{"formula": "ordered CdTe0.75Se0.25", "sg": "R3m, #160", "xc": "r²SCAN+rVV10", "field gradient Vzz (Se) [×10²¹ V/m²]": -5.15, "field gradient's asymmetry (Se)": 0.00}
{"formula": "C6H10N2S2", "sg": "C2/c, #15", "xc": "r²SCAN+rVV10", "elastic constant (C44) [GPa]": 5.9, "elastic constant (C55) [GPa]": 11.1, "elastic constant (C66) [GPa]": 6.7, "elastic constant (C15) [GPa]": -4.6, "elastic constant (C25) [GPa]": -1.1, "elastic constant (C35) [GPa]": -2.7}